DFT results

We ran harmonic transition-state theory on RPBE//rev-vdW-DF2 on the reaction CHCHCHCCHCH* + O* → CHCHCCHCHC* + OH* on Rh(100) and found that its log10 k_fwd (s⁻¹ per site, unit coverages) at 200 °C is 6.6, its log10 k_fwd (s⁻¹ per site, unit coverages) at 300 °C is 7.6, its log10 k_fwd (s⁻¹ per site, unit coverages) at 400 °C is 8.3 and its base-10 logarithm of the per-site reverse rate constant in s⁻¹ at 300 °C and unit coverages is 5.3.
We ran harmonic transition-state theory on RPBE//rev-vdW-DF2 on the reaction HI* → H* + I* on Ru(0001) precovered with 1.3 hfac per nm² (1.59 nm² cell, hfac: hexafluoroacetylacetonate) (remark: the saddle is mainly another motion than the bond's breaking) and found that its log10 kf(200 °C) in s⁻¹ is 11.8, its log10 kf(300 °C) in s⁻¹ is 12.0, its log10 kf(400 °C) in s⁻¹ is 12.2 and its base-10 logarithm of the per-site reverse rate constant in s⁻¹ at 300 °C and unit coverages is -6.2.
When HCHO(ads) → CH₂(ads) + O(ads) on Ir(111) at a PF₃ precoverage of 2.9 nm⁻² (cell cross-section 1.03 nm^2) is calculated with harmonic transition-state theory on rev-vdW-DF2 (remark: this method missed its lab check on clean surfaces' barriers), the log10 kf(200 °C) in s⁻¹ is 2.8, the log10 kf(300 °C) in s⁻¹ is 4.7 and the log10 kf(400 °C) in s⁻¹ is 6.0.
We ran harmonic transition-state theory on optB88-vdW//rev-vdW-DF2 on the dissociation of adsorbed CH₃CH₂OH to adsorbed CH₃CH₂O and H on Mo(110) with 2.3 preadsorbed acetylacetonate ligands per nm² (1.75 nm² cell, acac: acetylacetonate) (remark: the same calculation in rev-vdW-DF2 missed its lab check on clean surfaces' barriers; the layer has a lower arrangement that the search missed; the barrier may be too high, as the path starts above the reactants' lowest state) and found that its log10 kf(200 °C) in s⁻¹ is 8.2, its log10 kf(300 °C) in s⁻¹ is 9.1, its log10 kf(400 °C) in s⁻¹ is 9.7 and its base-10 logarithm of the per-site reverse rate constant in s⁻¹ at 300 °C and unit coverages is -3.8.
We ran harmonic transition-state theory on r²SCAN+rVV10//rev-vdW-DF2 on the reaction Ni(CH2CHCH2)(Cp)* → Ni(Cp)* + CH2CHCH2* on Al/Ni-terminated NiAl(110) precovered with 12.8 Al per nm² (0.94 nm² cell) (remark: the same calculation in rev-vdW-DF2 missed its lab check on clean surfaces' barriers; the surface itself rearranges; the barrier may be far too high, as the path may not begin at the reactant's lowest pose; may be too fast, as any rise to the separated fragments isn't counted) and found that its log10 kf(200 °C) in s⁻¹ is -5.5, its log10 kf(300 °C) in s⁻¹ is -2.2 and its log10 kf(400 °C) in s⁻¹ is 0.1.
We ran harmonic transition-state theory on rev-vdW-DF2 on the decomposition SiBrN(CH₃)₂* → N(CH₃)₂* + SiBr* on MoSi₂(110) (tetragonal, Mo/Si-terminated) (remark: this method missed its lab check on barriers) and found that its log10 kf(200 °C) in s⁻¹ is 4.6, its log10 kf(300 °C) in s⁻¹ is 6.2, its log10 kf(400 °C) in s⁻¹ is 7.3 and its base-10 logarithm of the per-site reverse rate constant in s⁻¹ at 300 °C and unit coverages is 6.4.